Calculated properties

formula & symmetry & case & lab value & functional & remark & result \\
\hline
In₆MoO₁₂ & R3̄ & - & - & strained cells' levels (r2SCAN, without spin-orbit coupling) & - & electrons' deformation potential 1.4 eV \\
Li₂TiV₂O₆ & C2/m & - & - & r2SCAN+U & - & shear modulus 63 GPa; Young's modulus 157 GPa \\
CuCo₂O₄ (copper cobaltite) & I4₁/amd & - & - & r2SCAN+U with the gap of HSE06, with independent particles & - & film's extinction coefficient k at 248 nm 0.86; film's refractive index n at 248 nm 3.27 \\
Pb₂Bi₂Se₅ & P3̄m1 & - & - & vdW-DF-cx & - & density 7.96 g/cm³; energy above competing phases 2 meV/atom \\
TlSbP2Se6 & P21 & - & - & AMSET (on r2SCAN's bands) & - & mobility of electrons in the photodiode 6.9 cm²/(V s); mobility of holes in the photodiode 4.0 cm²/(V s) \\
Ag2TeSe2 & C2/m & (11-1) surface & - & r2SCAN+rVV10 & - & surface energy 0.20 J/m² \\
MgGe₂O₅(210) surface & Pbam & - & - & r2SCAN meta-GGA & - & surface energy 1.25 J/m² \\
Ni₄AlSi₃ & R3 & - & - & GGA-PBEsol & - & density 6.38 g/cm³; energy above competing phases 34 meV/atom; states at Fermi level 0.30 per eV per atom \\
Tm₂Te₃ (thulium(III) telluride) & Fddd & - & - & r2SCAN meta-GGA & - & volume 33.8 Å³ per atom \\
Ti5InAl4 & P4/mmm & (111) surface & - & r2SCAN meta-GGA & - & surface energy 1.75 J/m² \\
GaCrO₃(0001) surface & R3̄ & - & - & r2SCAN meta-GGA & - & ionization potential 5.34 eV \\
RbLiCdTe₂ & I4̄m2 & - & - & r2SCAN+rVV10 & - & lattice thermal conductivity in its best direction at 300 K by the Boltzmann equation in r2SCAN 1.30 W/(m K) \\
SrLaMgSbO6 & Pc & - & - & HSE06 hybrid DFT & with a line 94% as strong at 330 cm⁻¹ & frequency of the strongest infrared line in HSE06 373 cm⁻¹ \\
ScO2 & C2/m & - & - & r2SCAN meta-GGA & - & density 4.04 g/cm³; energy above competing phases 77 meV/atom; cohesive energy 6.38 eV/atom \\
perovskite yttrium scandate & - & - & YScO3 (cubic sesquioxide, Ia-3): thermal conductivity 4.1 W/(m K) (single crystal, undoped) & Boltzmann equation in r2SCAN & - & share of the lattice thermal conductivity that is tunnelling between modes at 300 K by the Boltzmann equation in r2SCAN 16.76 %; ratio of the best direction's lattice thermal conductivity to the worst's at 300 K by the Boltzmann equation in r2SCAN 1.08; lattice thermal conductivity in its worst direction at 300 K by the Boltzmann equation in r2SCAN 3.33 W/(m K); mean width of the phonons, as a share of their frequency, at 300 K by the Boltzmann equation in r2SCAN 3.37 %; mean lattice thermal conductivity in r2SCAN at 300 K 3.48 W/(m K) \\
Nb₅Si₂As & I4/mcm & - & - & r2SCAN meta-GGA & - & resistivity at 300 K of a square wire 8 nm wide in r2SCAN, with any correction for spin-orbit coupling 33.9 μΩ cm; Drude lifetime of the electrons at 300 K in r2SCAN, with any correction for spin-orbit coupling 8.7 fs; phonon-limited resistivity at 77 K by Ziman's formula 3.35 μΩ cm; plasma energy in r2SCAN, with any correction for spin-orbit coupling 4.59 eV; rise of the phonon-limited resistivity with temperature at 300 K in r2SCAN, with any correction for spin-orbit coupling 0.378 % per K; ratio of the highest to the lowest resistivity by direction in r2SCAN, with any correction for spin-orbit coupling 1.21 \\
CuBS2 & I-42d & - & - & r2SCAN meta-GGA & - & lattice thermal conductivity in its best direction at 300 K by the Boltzmann equation in r2SCAN 12.83 W/(m K) \\
ScAsTe & P4/nmm & temperature: 300 & - & Boltzmann equation in the hybrid HSE06 & - & mean width of the phonons, as a share of their frequency, in HSE06 at 300 K 2.5 %; share of the lattice thermal conductivity that is tunnelling between modes at 300 K by the Boltzmann equation in HSE06 5.55 % \\
TlAgCd₂Se₄ & Cm & - & - & r2SCAN+rVV10 & - & energy of formation -0.45 eV per atom \\
chalcopyrite-type zinc tin antimonide(001) surface & - & - & - & r2SCAN+rVV10 & - & surface energy 0.74 J/m² \\
ordered Mg₀.₂₅Cd₀.₂₅Zn₀.₅Te & I4̄ & - & - & at 0 K, r2SCAN+rVV10 & - & largest clamped Pockels coefficient r 4.18 pm/V; clamped n³r in the best direction 75.8 pm/V; largest clamped n³r over the permittivity along the field 7.95 pm/V \\
MgNiGe & Pnma & - & - & r2SCAN meta-GGA & - & plasma energy in r2SCAN 4.62 eV; Drude lifetime of the electrons at 300 K 12.8 fs; rise of the phonon-limited resistivity with temperature at 300 K 0.362 % per K; ratio of the highest to the lowest resistivity by direction 2.49; phonon-limited resistivity at 300 K along the best direction 12.76 μΩ cm \\
Na₂MnCl₄ & Pbam & - & - & r2SCAN meta-GGA & - & energy of formation -1.89 eV per atom \\
Zn₂InPN₄ & Pmn2₁ & - & - & r2SCAN+rVV10 & - & net moment 0.00 μB per atom \\
Ge₂Se₃ & R3̄m & - & - & Boltzmann equation in r2SCAN+rVV10 & - & share of the lattice thermal conductivity that is tunnelling between modes at 300 K by the Boltzmann equation in r2SCAN 4.28 %; mean width of the phonons, as a share of their frequency, in r2SCAN with dispersion forces at 300 K 2.5 % \\
Gd₂MoO₆ & P2₁2₁2₁ & - & - & r2SCAN meta-GGA & - & density 6.98 g/cm³; energy above competing phases 36 meV/atom; cohesive energy 6.52 eV/atom \\
Sn₄SiS₆ & Cc & - & - & DD-r2SCANH with spin-orbit coupling & - & calculated band gap 1.83 eV \\
YbBr₂ (ytterbium(II) bromide) & Fm3̄m & - & - & r2SCAN meta-GGA & - & density 6.13 g/cm³; energy above competing phases 94 meV/atom; cohesive energy 3.66 eV/atom \\
Na₂Sr₃Pd & Cmmm & - & - & r2SCAN meta-GGA & - & energy of formation -0.22 eV per atom \\
NaZn₂AlS₄ & I4̄2m & - & - & DD-r2SCANH with spin-orbit coupling & - & calculated band gap 4.47 eV \\
V₃Sn(100) surface & Pm3̄n & - & - & r2SCAN meta-GGA & - & work function 4.02 eV \\
Zn5Te4Se & I-4 & - & - & r2SCAN meta-GGA & - & volume 27.3 Å³ per atom \\